Q: What does TASK give for ordered Mg0.2Zn0.8S0.8Se0.2 (R3m)?
A: The computed band gap is 3.50 eV.

Task: estimate the r²SCAN result for SrMoO4 (C2/c) (keeping the HgMoO4 lattice).
Answer: mean electronic relative permittivity 3.745 and long-wavelength refractive index (mean over directions) 1.935
When unstrained SrMoO4 (scheelite, I41/a) is measured, the refractive index is 1.94 (single crystal).

Task: estimate the r²SCAN result for SnGeSi6 (R3m).
Answer: formation energy 0.08 eV/atom

Q: What does DD-r2SCANH give for chalcopyrite AgGaS2 (I-42d) (ε_biax = +3% in the (110) plane, all other strains zero)?
A: The computed smallest direct gap is 2.415 eV.
In experiments on unstrained AgGaS2 (I-42d), the band gap is 2.7 eV (300 K, thermal gap).